First-principles data

| Crystal | Symmetry | Functional | Remark | Result |
|---|---|---|---|---|
| Sc₂CoAg | #123 | HSE06 | doubtful | net spin moment 0.3 μB per atom |
| VInBiF₆ | #143 | r2SCAN | - | net spin moment 0.3 μB per atom |
| Zr2Ti2PbSn | I4mm | WC | doubtful: it includes the strain energy of another functional's geometry | formation energy from the elements -0.4 eV/atom |
| Mo₃Co | #223 | LDA (VWN) | - | calculated VBM–CBM gap 0.0 eV |
| Ta₂W₃V₄ | #164 | HSE06 | - | calculated VBM–CBM gap 0.0 eV |
| Fr₂PdH₆ | #225 | HSE06 | - | calculated lowest direct bandgap 4.395 eV |
| Sb₂GaN₂As | #156 | PBEsol | - | C33 124.1 GPa; C44 39.49 GPa; polycrystalline Poisson's ratio ν (Hill average) 0.351; longitudinal sound velocity vl (polycrystalline) 4.318 km/s; shear sound speed (polycrystalline) 2.069 km/s; Debye temperature from elastic wave velocities 261.2 K |
| Zr₂Pd₄HgAu | #65 | PET-OMAD-S (machine-learned potential) | - | Voigt–Reuss–Hill shear modulus 64.46 GPa; Hill Young's modulus EH 170.8 GPa; Γ-point frequency of the computational cell's topmost phonon branch 204.9 cm^-1; excess enthalpy over a mechanical mixture of I4/mmm ZrPd₂Au and I4/mmm ZrPd₂Hg 4.024 meV/atom; polycrystalline Poisson's ratio ν (Hill average) 0.325; longitudinal sound velocity vl (polycrystalline) 4.451 km/s |
| Ca4Au | Pm-3m | MS2 | - | formation energy from the elements -0.3 eV/atom |
| WTa₂S₅Te | #8 | HSE06+D3(BJ) | doubtful | calculated lowest direct bandgap 0.366 eV |
| LiTaIrIn | #216 | HSE06 | - | calculated VBM–CBM gap 1.6 eV |
| PtTiCu₂ | #65 | r2SCAN | - | volume per atom 14 Å³/atom |
| InSnTe3 | P-31m | HSE06+D3(BJ) | - | volume per atom 32 Å³/atom |
| Rb₂PtF₄Cl₂ | #139 | DD-RSH-CAM | - | calculated VBM–CBM gap 6.0 eV |
| LiCdBO₃ | #2 | MACE-MPA-0+D3(BJ) (machine-learned potential) | - | formation energy from the elements -2.1 eV/atom |
| Sr₆SnSiNF | #216 | HSE06 | - | volume per atom 28 Å³/atom |